Experimentally, GaAs (F-43m) has an electron affinity of 4 eV (single crystal, (100) face, photoemission yield spectroscopy). With SCAN+rVV10, we obtain for the (100) surface of GaAs (P4₂/mnm) (17.3 Å film) an electron affinity of 4.17 eV.
With r²SCAN, we obtain for Y2Cu4SnGe3 (P2) a lattice constant a of 5.822 Å, a lattice constant b of 10.37 Å and a lattice constant c of 9.214 Å.
With DD-r²SCANH, we obtain for v_Al⁰ (site 5 of 6) in Al₂O₃ (Pm) (30-atom cell) a computed gap between filled and empty levels of 4.104 eV, a net spin moment of the cell of 3 μB and a largest spin moment on one atom of 0.810 μB.
Calculations on v_Cs⁰ in Cs₂IrClBr₅ (I4mm) (36-atom cell, from the pure elements) with HSE06 (remark: doubtful: it includes the strain energy of another functional's geometry) yield a defect formation energy of 5.26 eV.